First-principles data

At the r2SCAN+rVV10 level, a free-standing (111) film of 3 cation layers cut from polar orthorhombic (Pca21) HfO2 (polar axis c, with 4 × (O replaced by 2 F) on each face per 45 Å² cell) (remark: not checked against measurements; it may have no barrier to the lower form; only metastable; the k-mesh can miss a band edge) shows an electron affinity from the bulk CBM at the positive polar surface of 4.39 eV and an E_vac − E_CBM(bulk) at the negative polar face of 5.03 eV. According to HSE06 ΔSCF on r2SCAN+rVV10 geometries, a C atom (bonded to 2 H, C and Ga; C-C 1.52 Å, C-Ga 2.03 Å) of intact adsorbed GaEt3 on hydroxylated monoclinic ZrO2(-111), with 4.5 bridging OH per nm² (coverage 0.75 per nm²) (remark: not checked against measurements; a bond of the surface opens) has a C 1s core-level shift vs. C bonded to 2 H, C and Ga in gas-phase GaEt3 of -1.13 eV.